With LAK on r2SCAN geometries, we obtain for an In atom (bonded to 4 O; to 5 O without the defect; 3.97 Å from the defect) at an O vacancy holding two H (charge +2; as one H on metal and a hydroxyl; the missing O was bonded to 2 Ga and 1 Zn; nearest metals Ga at 1.8 Å, Zn at 1.9 Å, Ga at 2.4 Å, In at 2.8 Å and Zn at 3.6 Å) in amorphous InGaZnO4 (cooled at 270 K/ps) (remark: such values missed their lab check, which had only other elements; a learned potential made the glass; includes a lasting rearrangement of the glass) a C_Q(¹¹⁵In) of -272 MHz.
Calculations on an In atom (bonded to 5 O and 1 H; to 6 O without the defect; 1.86 Å from the defect) at interstitial H (charge -1; as H on metal; nearest metals In at 1.8 Å, In at 1.9 Å, In at 3.2 Å, In at 3.3 Å and In at 3.4 Å) in amorphous-phase In2O3 with DFT (r2SCAN) (remark: such values missed their lab check, which had only other elements; a learned potential made the glass; usually not the lowest form at this charge; includes a lasting rearrangement of the glass) yield a C_Q(¹¹⁵In) of 223 MHz and an EFG asymmetry parameter η of 0.31.
With HSE06 on r2SCAN geometries, we obtain for an In atom (bonded to 6 O at 2.08 to 2.36 Å) in amorphous In-Ga-Zn-O (In:Ga:Zn = 3:1:2) (defect-free, melt-quenched sample 7) (remark: such values missed their lab check, which had only other elements; a learned potential made the glass; the sign means little, as η is near 1) a C_Q(¹¹⁵In) of -295 MHz.
With LAK on r2SCAN geometries, we obtain for an In atom (bonded to 5 O; to 4 O without the defect; 3.53 Å from the defect) at an O vacancy holding one H (charge +1; as H on metal; the missing O was bonded to 3 In and 1 Zn; nearest metals Zn at 1.9 Å, In at 2.2 Å, In at 2.4 Å, In at 2.6 Å and In at 3.5 Å) in amorphous In-Ga-Zn-O (In:Ga:Zn = 2:1:1) (remark: such values missed their lab check, which had only other elements; a learned potential made the glass) a C_Q(¹¹⁵In) of 259 MHz.
Calculations on an In atom (bonded to 6 O; 3.98 Å from the defect) at an O vacancy (charge +2; the missing O was bonded to 2 In and 1 Ga; nearest metals Ga at 2.0 Å, In at 2.0 Å, In at 2.9 Å, In at 3.4 Å and Ga at 3.5 Å) in amorphous In-Ga-Zn-O (In:Ga:Zn = 1:2:1) with HSE06 on r2SCAN geometries (remark: such values missed their lab check, which had only other elements; a learned potential made the glass; includes a lasting rearrangement of the glass) yield a C_Q(¹¹⁵In) of -185 MHz.
With r2SCAN with semicore states, we obtain for an In atom (bonded to 5 O at 2.09 to 2.27 Å) in amorphous In-Ga-Zn oxide (In:Ga:Zn = 3:2:1) (defect-free, quenched sample 1) (remark: such values missed their lab check, which had only other elements; a learned potential made the glass) a C_Q(¹¹⁵In) of 308 MHz.
Calculations on an In atom (bonded to 5 O at 2.09 to 2.23 Å) in amorphous In-Ga-Zn-O (In:Ga:Zn = 10:1:1) (defect-free, melt-quenched sample 4) with r2SCAN with semicore states (remark: such values missed their lab check, which had only other elements; a learned potential made the glass; the sign means little, as η is near 1) yield a C_Q(¹¹⁵In) of 155 MHz.
Calculations on an In atom (bonded to 5 O and 1 H; to 6 O without the defect; 1.98 Å from the defect) at an O vacancy holding one H (charge -1; as H on metal; the missing O was bonded to 2 In, 1 Ga and 1 Zn; nearest metals Ga at 2.0 Å, In at 2.2 Å, In at 2.2 Å, Zn at 2.3 Å and In at 3.4 Å) in amorphous In-Ga-Zn oxide (In:Ga:Zn = 5:1:3) with DFT (r2SCAN) (remark: such values missed their lab check, which had only other elements; a learned potential made the glass; it may ionize in a larger cell; metals trap two of the electrons, and in HSE06 such forms are almost never as stable as charge +1) yield a C_Q(¹¹⁵In) of 214 MHz and an EFG asymmetry parameter η of 0.30.
With LAK on r2SCAN geometries, we obtain for an In atom (bonded to 5 O; 3.67 Å from the defect) at an O vacancy holding two H (charge +2; as one H on metal and a hydroxyl; the missing O was bonded to 4 In; nearest metals In at 2.1 Å, In at 2.2 Å, In at 2.3 Å, In at 2.7 Å and In at 3.6 Å) in amorphous In-Ga-Zn-O (In:Ga:Zn = 4:1:1) (remark: such values missed their lab check, which had only other elements; a learned potential made the glass; includes a lasting rearrangement of the glass) a C_Q(¹¹⁵In) of -185 MHz.
Calculations on an In atom (bonded to 6 O at 2.13 to 2.28 Å) in amorphous In-Ga-Zn-O (In:Ga:Zn = 4:2:3) (defect-free, melt-quenched sample 1) with LAK on r2SCAN geometries (remark: such values missed their lab check, which had only other elements; a learned potential made the glass) yield a C_Q(¹¹⁵In) of -119 MHz.